Calculated properties

gaseous SeH(OMe), name: hydrido(methoxo)selenium; G0W0@ωB97X-D3(BJ)//ωB97X-D3(BJ) (remark: not checked against measurements); IE of occupied level 8, numbered from the top with degenerate levels merged: 21.5 eV; IE of occupied level 9, numbered from the top with degenerate levels merged: 23.4 eV; IE of occupied level 10, numbered from the top with degenerate levels merged: 31.5 eV
gaseous [AlMe2(OiPr)]2, name: isopropoxodimethylaluminium dimer; G0W0@ωB97X-D3(BJ)//ωB97X-D3(BJ) (remark: not checked against measurements); IE of occupied level 8, numbered from the top with degenerate levels merged: 13.2 eV; IE of occupied level 9, numbered from the top with degenerate levels merged: 13.3 eV; IE of occupied level 10, numbered from the top with degenerate levels merged: 13.4 eV; IE of occupied level 11, numbered from the top with degenerate levels merged: 13.6 eV; IE of occupied level 12, numbered from the top with degenerate levels merged: 14.1 eV; IE of occupied level 13, numbered from the top with degenerate levels merged: 14.2 eV
gaseous AlBrI2, name: bromodiiodoaluminium; G0W0@ωB97X-D3(BJ)//ωB97X-D3(BJ) (remark: not checked against measurements); IE of occupied level 8, numbered from the top with degenerate levels merged: 14.6 eV; IE of occupied level 9, numbered from the top with degenerate levels merged: 21.5 eV; IE of occupied level 10, numbered from the top with degenerate levels merged: 24.4 eV